Calculated properties

1. AlCr₄GeC₂ (P6̄m2), (112̄0) surface, film thickness 4.3 Å: HSE calculated bandgap energy 0.00 eV
2. Mg4Sc5Ni (P4/mmm), (110) surface, 9.0 Å film: r²SCAN calculated bandgap energy 0.00 eV
3. lukechangite Ce₂Na₃C₄O₁₂F: HSE calculated bandgap energy 4.55 eV
4. HgPb₂MgSe₄ (I4̄2m): evGW0@r2SCAN calculated bandgap energy 1.42 eV